First-principles data

Task: estimate the r²SCAN+U+rVV10 result for the vanadium fluoride VF4 (Pmna, No. 53).
Answer: depth of the monolayer conduction band minimum below the vacuum level 6.78 eV, layer thickness between outermost atomic planes 2.99 Å, interlayer distance in the bulk crystal 4.81 Å and min. interlayer contact length 2.70 Å

Q: What does r²SCAN+rVV10 give for In2Se3 (P-3m1)?
A: The depth of the monolayer conduction band minimum below the vacuum level is 5.76 eV, the layer thickness between outermost atomic planes is 6.39 Å, the monolayer strain on release from the crystal is -0.2 %, the interlayer distance in the bulk crystal is 9.55 Å and the min. interlayer contact length is 3.91 Å.

Task: estimate the r²SCAN+rVV10 result for the ytterbium rhenium oxide YbRe2O8 (P-3m1, No. 164).
Answer: depth of the monolayer conduction band minimum below the vacuum level 4.65 eV, layer thickness between outermost atomic planes 7.08 Å, monolayer strain on release from the crystal -2.1 %, interlayer distance in the bulk crystal 4.91 Å and min. interlayer contact length 3.14 Å

Q: What does r²SCAN+rVV10 give for PuP2O6F2 (C2/m)?
A: The depth of the monolayer conduction band minimum below the vacuum level is 6.23 eV, the net magnetic moment of the monolayer is 4 μB per formula unit, the layer thickness between outermost atomic planes is 6.09 Å, the interlayer distance in the bulk crystal is 5.45 Å and the min. interlayer contact length is 2.98 Å.

Q: What does r²SCAN+rVV10 give for Sr3Bi2Se6 (R-3m)?
A: The depth of the monolayer conduction band minimum below the vacuum level is 4.96 eV, the layer thickness between outermost atomic planes is 17.80 Å, the monolayer strain on release from the crystal is -0.2 %, the interlayer distance in the bulk crystal is 20.48 Å and the min. interlayer contact length is 3.68 Å.

Q: What does r²SCAN+rVV10 give for YOAt (P4/nmm, No. 129)?
A: The depth of the monolayer conduction band minimum below the vacuum level is 2.54 eV, the layer thickness between outermost atomic planes is 6.15 Å, the monolayer strain on release from the crystal is 0.0 %, the interlayer distance in the bulk crystal is 9.48 Å and the min. interlayer contact length is 4.36 Å.

Q: What does r²SCAN+U+rVV10 give for the iron hafnium chloride FeHfCl6 (C2/c, No. 15)?
A: The depth of the monolayer conduction band minimum below the vacuum level is 4.12 eV, the net magnetic moment of the monolayer is 4 μB per formula unit, the layer thickness between outermost atomic planes is 2.87 Å, the interlayer distance in the bulk crystal is 5.84 Å and the min. interlayer contact length is 3.65 Å.

Q: What does r²SCAN+rVV10 give for C4H4ILiO5 (P21/c, No. 14)?
A: The depth of the monolayer conduction band minimum below the vacuum level is 3.78 eV, the layer thickness between outermost atomic planes is 5.10 Å, the interlayer distance in the bulk crystal is 6.97 Å and the min. interlayer contact length is 2.23 Å.

Q: What does r²SCAN+rVV10 give for PTeSe3 (P21/c, No. 14)?
A: The depth of the monolayer conduction band minimum below the vacuum level is 3.95 eV, the layer thickness between outermost atomic planes is 4.61 Å, the interlayer distance in the bulk crystal is 5.49 Å and the min. interlayer contact length is 3.40 Å.

Q: What does r²SCAN+rVV10 give for PbBi2Se2S2 (R-3m)?
A: The depth of the monolayer conduction band minimum below the vacuum level is 4.97 eV, the layer thickness between outermost atomic planes is 10.28 Å, the monolayer strain on release from the crystal is -0.3 %, the interlayer distance in the bulk crystal is 13.08 Å and the min. interlayer contact length is 3.70 Å.

Task: estimate the r²SCAN+rVV10 result for C8H8BiCl3N4 (P-1).
Answer: depth of the monolayer conduction band minimum below the vacuum level 3.83 eV, layer thickness between outermost atomic planes 12.08 Å, interlayer distance in the bulk crystal 8.83 Å and min. interlayer contact length 2.35 Å

Q: What does r²SCAN+rVV10 give for PtSe2F (P-1, No. 2)?
A: The depth of the monolayer conduction band minimum below the vacuum level is 5.71 eV, the layer thickness between outermost atomic planes is 5.49 Å, the interlayer distance in the bulk crystal is 6.19 Å and the min. interlayer contact length is 3.06 Å.

Task: estimate the r²SCAN+rVV10 result for SiTe2 (P21/c, No. 14).
Answer: depth of the monolayer conduction band minimum below the vacuum level 3.68 eV, layer thickness between outermost atomic planes 3.78 Å, interlayer distance in the bulk crystal 6.63 Å and min. interlayer contact length 3.86 Å

Task: estimate the r²SCAN+rVV10 result for the titanium tin oxide TiSnO3 (R-3, No. 148).
Answer: depth of the monolayer conduction band minimum below the vacuum level 3.27 eV, layer thickness between outermost atomic planes 4.39 Å, monolayer strain on release from the crystal 0.0 %, interlayer distance in the bulk crystal 6.85 Å and min. interlayer contact length 3.81 Å

Q: What does r²SCAN+U+rVV10 give for the sodium manganese chloride NaMn3Cl8 (C2/m, No. 12)?
A: The depth of the monolayer conduction band minimum below the vacuum level is 6.96 eV, the net magnetic moment of the monolayer is 14 μB per formula unit, the layer thickness between outermost atomic planes is 2.89 Å, the monolayer strain on release from the crystal is 0.0 %, the interlayer distance in the bulk crystal is 5.76 Å and the min. interlayer contact length is 3.63 Å.

Task: estimate the r²SCAN+U+rVV10 result for the hafnium vanadium chloride HfVCl6 (P-31c, No. 163).
Answer: depth of the monolayer conduction band minimum below the vacuum level 3.81 eV, layer thickness between outermost atomic planes 2.83 Å, monolayer strain on release from the crystal 0.2 %, interlayer distance in the bulk crystal 5.85 Å and min. interlayer contact length 3.66 Å

Task: estimate the r²SCAN+rVV10 result for the thallium niobium oxide TlNbO3 (R-3, No. 148).
Answer: depth of the monolayer conduction band minimum below the vacuum level 2.07 eV, layer thickness between outermost atomic planes 5.16 Å, monolayer strain on release from the crystal -1.0 %, interlayer distance in the bulk crystal 6.61 Å and min. interlayer contact length 3.35 Å

Task: estimate the r²SCAN+rVV10 result for BaSbSe2F (P-1, No. 2).
Answer: depth of the monolayer conduction band minimum below the vacuum level 4.03 eV, layer thickness between outermost atomic planes 10.58 Å, interlayer distance in the bulk crystal 13.72 Å and min. interlayer contact length 3.67 Å

Q: What does r²SCAN+rVV10 give for Re2Se3S (P-1, No. 2)?
A: The depth of the monolayer conduction band minimum below the vacuum level is 4.16 eV, the layer thickness between outermost atomic planes is 3.45 Å, the monolayer strain on release from the crystal is 0.0 %, the interlayer distance in the bulk crystal is 6.35 Å and the min. interlayer contact length is 3.60 Å.

Q: What does r²SCAN+rVV10 give for Sb2OS2 (C2/m, No. 12)?
A: The depth of the monolayer conduction band minimum below the vacuum level is 3.35 eV, the layer thickness between outermost atomic planes is 3.14 Å, the interlayer distance in the bulk crystal is 5.37 Å and the min. interlayer contact length is 3.53 Å.

Task: estimate the r²SCAN+rVV10 result for BiSbF8 (P21/m).
Answer: depth of the monolayer conduction band minimum below the vacuum level 5.04 eV, layer thickness between outermost atomic planes 6.61 Å, interlayer distance in the bulk crystal 6.05 Å and min. interlayer contact length 2.61 Å

Task: estimate the r²SCAN+U+rVV10 result for the cadmium cobalt chloride CdCoCl4 (C2/m, No. 12).
Answer: depth of the monolayer conduction band minimum below the vacuum level 4.61 eV, layer thickness between outermost atomic planes 2.83 Å, interlayer distance in the bulk crystal 5.76 Å and min. interlayer contact length 3.60 Å

Q: What does r²SCAN+rVV10 give for the rubidium thallium zirconium sulfide RbTlZrS3 (P21/m, No. 11)?
A: The depth of the monolayer conduction band minimum below the vacuum level is 3.27 eV, the layer thickness between outermost atomic planes is 9.94 Å, the monolayer strain on release from the crystal is 0.0 %, the interlayer distance in the bulk crystal is 10.18 Å and the min. interlayer contact length is 3.57 Å.

Q: What does r²SCAN+rVV10 give for NaH2Cl (Cmcm, No. 63)?
A: The depth of the monolayer conduction band minimum below the vacuum level is 0.42 eV, the layer thickness between outermost atomic planes is 4.98 Å, the interlayer distance in the bulk crystal is 5.46 Å and the min. interlayer contact length is 2.30 Å.